DFT results

[PET-OMat-S (machine-learned potential)] MgZnSiO4 in Imma, B substituting for Si, 1 in 8: substitution energy E_sub = 2.6 eV
[r²SCAN] Y2PdNiBi2 in R3m, Cu-for-Ni substitution, 1 of 4 replaced: substitution energy E_sub = 0.8 eV
[GGA-PBEsol] ordered Ge0.75Si0.25 in Pmn21, In-for-Si substitution, 1 of 8 replaced: substitution energy E_sub = 0.7 eV
[PET-OMat-S (machine-learned potential)] ordered Hf0.75Zr0.25O2 in P-4m2, Ta-for-Zr substitution, 1 of 4 replaced: substitution energy E_sub = 2.1 eV